Simulation summary

formula  symmetry  case  method  remark  result
amorphous oxide of In and Ga in the atomic ratio 1:2  -  O atom (bonded to 1 In and 2 Ga at 1.87 to 2.13 Å), pristine, quenched model 7  LAK on r2SCAN geometries  such values missed their lab check; a learned potential made the glass  ¹⁷O quadrupole coupling constant (C_Q) 2.83 MHz
amorphous SiO2 surface at a coverage of 4.1 OH per nm²  -  C atom (in a molecule with no bond to the surface; bonded to O and 2 C; one of 2 alike) of intact adsorbed acetylacetone (enol), adsorbate coverage of 0.69 per nm²  HSE06 ΔSCF on r2SCAN+rVV10 geometries  not checked against measurements; one small patch, and a learned potential made the glass; the surface is metastable, as it has a lower form  core-level C 1s binding-energy shift relative to C bonded to O and 2 C in gaseous Hacac, C-O 1.25 Å, C-C 1.43 to 1.50 Å 0.11 eV
non-crystalline Ga2O3  -  O atom (bonded to 3 Ga at 1.86 to 1.90 Å) (the highest in coupling of 4 such), pristine, quenched model 7  LAK on r2SCAN geometries  such values missed their lab check; a learned potential made the glass  ¹⁷O quadrupole coupling constant (C_Q) 6.31 MHz
diamond cubic Si  Fd-3m  Au_Si–S_Si center, charge +1, spin 1, about C3v symmetry, nucleus: Si with 4 Si at 2.35 to 2.36 Å, 5.9 Å from the atom with the most spin, mean of 3 alike  DD-PBE0 on HSE06 geometries  the ground state is unsure; the isotropic part lacks core polarization  isotropic HFCC of ²⁹Si -5.43 MHz; anisotropic ²⁹Si hyperfine constant b (A∥ = a + 2b) -1.43 MHz
gas-phase ion-pair formation e⁻ + Pt(CO)3(NMe3) → Pt(CO)2(NMe3)⁻ (as loosely held pieces) + CO⁺ + e⁻  -  -  PBE0-D3(BJ)//ωB97X-D3(BJ)  not checked against measurements  thermochemical reaction threshold ΔE(0 K) 14.17 eV
amorphous oxide of In and Zn in the atomic ratio 1:2  -  Zn atom (bonded to 4 O at 1.92 to 2.04 Å), pristine, quenched model 5  r2SCAN with semicore states  such values missed their lab check; a learned potential made the glass  ⁶⁷Zn NMR quadrupolar coupling parameter C_Q 19.7 MHz
amorphous multicomponent oxide with In, Ga and Zn cations in a mole ratio of 5:1:3  -  metal with a share of the trapped electrons at an O vacancy (charge 0)  r2SCAN ΔSCF  not checked against measurements; a learned potential made the glass; some sites may ionize in a larger cell; some sites aren't minima in HSE06  In 3d core-level shift (CLS) averaged over 22 In sites and referenced to the mean In binding energy in the defect-free film -0.26 eV; minimum In 3d core-level binding-energy shift over 22 In sites (relative to the In mean in the defect-free film) -0.69 eV; highest In 3d core-level shift among 22 In sites, relative to the mean In 3d binding energy of the defect-free film 0.15 eV; In 3d binding energy shift scatter (1σ, 22 sites where the selected atom is In) 0.24 eV; average In 3d binding energy shift of the 9 In atoms coordinated by 4 O, with respect to the In average in the defect-free film -0.24 eV
a Si vacancy near the interface of Al2O3 on Si(001)  -  0.4 Å into the Si from interface 2, the lower (001) face of Si against Al2O3, at a site bonded to 2 O + 2 Si, Fermi level at the VBM of Si, against Si  HISS  one site in one model; includes a wider rearrangement of the stack; the carrier is trapped on other atoms nearby; its rebonding leaves an atom further out short of a bond; not converged with the cell's size; not checked against measurements  defect formation energy in charge state +1 3.50 eV
cubic Al  Fm-3m  kink in the [011]-directed step bounding the (100) terrace, unreconstructed, from vicinal (11 -2 1), kink spacing 8.5 Å, terrace width 10.4 Å, averaged over Al atoms with coordination number 7 (cutoff 3.41 Å)  PBEsol  -  z − z_bulk (z along the outward normal of the vicinal surface) -0.07 Å; mean bond-length relaxation (d − d_bulk)/d_bulk -1.3 %
reaction Co(iPr-amd)2(g) + 2 SiH3N(CH3)2(g) → CoSi2(s) + 4 CH2CNCCH(g) + 2 CH3NCH2(g) + 15 H2(g)  -  iPr-amd: N,N'-diisopropylacetamidinate  ωB97M-V with measured sublimation enthalpies and rev-vdW-DF2's formation energy of the solid  this method missed its lab check  ΔH_rxn(298 K) 22.83 eV
bare (110) surface of NiAl  -  ordered monolayer of the carboxylic acid C12H24O3 (R-COOH → RCOO* + ½ H2, R = 11-hydroxyundecyl), 3.46 molecules/nm², 2 per cell  rev-vdW-DF2  not checked against measurements  reaction energy per molecule relative to the uncoated surface and gas-phase molecules (negative = favorable) -2.44 eV; grafting energy per unit area from the vapour onto the ungrafted surface (negative = favourable) -8.5 eV/nm²; work function of the bare surface 4.89 eV
clean (110) surface of GaAs  -  F atom (bonded to Ga of the surface) of reacted XeF2 (split into Xe (with no bond to the surface), F (on Ga) and F (on As)), adsorbate coverage of 0.74 per nm²  r2SCAN on r2SCAN+rVV10 geometries  other products may be lower  ground-state q_Bader(F) -0.74 e; F Bader charge (core-hole state, incl. hole charge) 0.00 e; adsorbate Bader electron gain in the core-hole state (overstates charge transfer) 0.23
α-quartz GeO2  -  Hf_Ge, charge +1, spin 1/2, about C1 symmetry, nucleus: Hf with 4 O at 1.90 to 2.11 Å, part of the defect, 2.11 Å from the atom with the most spin  r2SCAN on HSE06 geometries  the isotropic part lacks core polarization  ¹⁷⁷Hf Fermi contact hyperfine interaction -27.9 MHz; dipolar ¹⁷⁷Hf hyperfine coupling constant T (A∥ = a_iso + 2T) -0.60 MHz
amorphous multicomponent oxide with In, Ga and Zn cations in a mole ratio of 1:1:4  -  12 Ga atoms, pristine, quenched model 5  r2SCAN  not checked against measurements; a learned potential made the glass  mean initial-state Ga 1s BE shift of the 12 atoms with 4 O nearest neighbors (vs. the overall Ga mean) 0.00 eV
orthorhombic HfO2  Pca2_1  F_O–Y_Hf center, charge +1, spin 1/2, on the O site with 3 Hf at a mean 2.10 Å, about C1 symmetry, nucleus: Hf with 7 O at 2.03 to 2.28 Å, 4.54 Å from the atom with the most spin  r2SCAN on HSE06 geometries  the electron may be partly the host's own; the isotropic part lacks core polarization  ¹⁷⁷Hf Fermi contact hyperfine interaction 1.78 MHz; dipolar ¹⁷⁷Hf hyperfine coupling constant T (A∥ = a_iso + 2T) 2.02 MHz
2H-MoSe2  -  I_Se  DD-RSH-CAM  a charge may not be stable; this method missed its lab check  lowest stable charge state q -1 e